Pb3SnO (Pm-3m); DFT (LDA); density of states within about 0.2 eV of the Fermi level: 0.254 states/eV per atom; shear modulus (Hill average): 22.91 GPa; Young's modulus (Hill average): 61.76 GPa; elastic constant C11: 120.7 GPa; elastic constant C12: 41.05 GPa; elastic constant C44: 15.56 GPa
NaAg2ScCl6 (R-3), +2% uniaxial strain along [1-100]; PET-OMat-S+D3(BJ) (machine-learned potential); energy relative to the unstrained cell: 0.806 meV/atom; uniaxial stress, positive in tension: 0.543 GPa